First-principles data

Formula; Space group; System; Functional; Remark; Surface energy [J/m2]
CrW5 (110) surface; C2/m; 8.9 Å film; LDA; doubtful: it includes the strain energy of another functional's geometry; 4.1
Ge2Mg2Rh3 (10-11) surface; R-3m; 3.6 Å film; r2SCAN; -; 1.6
Al4Cr (001) surface; I4/m; 10.3 Å film; r²SCAN+SOC; doubtful: it includes the strain energy of another functional's geometry; 1.4
BaRuPtO6; P312; (11-20) surface, 10.5 Å film; MACE-MPA-0 (machine-learned potential); -; 0.7
NiRh4Zn (010) surface; C2/m; 7.9 Å film; HSE06; doubtful: it includes the strain energy of another functional's geometry; 2.5
AgLaPdSn2 (100) surface; P4/nmm; 6.8 Å film; HSE06; doubtful: it includes the strain energy of another functional's geometry; 1.0
Ag3GeS4; Pmn21; (110) surface, 10.2 Å film; PET-MAD-S 1.6 (machine-learned potential); -; 0.2
Al4As3GaP2 (100) surface; Imm2; 4.0 Å film; PET-OMat-S (machine-learned potential); -; 0.6
As2Pt2Sr (010) surface; P2_1/c; 8.9 Å film; PET-OMAD-S (machine-learned potential); doubtful: the cells may differ in a second way, such as a distortion that only some of them made, so their differences needn't come from the stated change; 0.7
Ag3Zr4 (100) surface; I4/mmm; 8.4 Å film; PBEsol; -; 1.8
MgPt2Al; P4/mmm; (110) surface, 8.2 Å film; r2SCAN; -; 1.6
double perovskite barium holmium niobate (110) surface; -; 8.9 Å film; PBEsol; -; 1.3